{"compound": "clean (110) facet of W", "system": "reaction Mo(MeCp)(CO)2(NO) → O* + C8H7MoNO2* (Mo(MeCp)(CO)2(NO) = dicarbonyl(methylcyclopentadienyl)(nitrosyl)molybdenum) at a full inhibitor layer of acetylacetone (enol) (bound by Hacac → C5H7O2* + ½ H2; 2.7 per nm²), cell footprint 1.48 nm², gas pressure set to 10 Pa", "method": "transition-state theory on r2SCAN+rVV10", "remark": "not checked against measurements; a spectator ligand has slipped on or left its metal; from a constrained structure, not a true saddle; the top may be a constrained point on the way into the layer; with estimated vibrations", "log10 of the back-reaction rate constant in s⁻¹ at 250 °C": -5.6}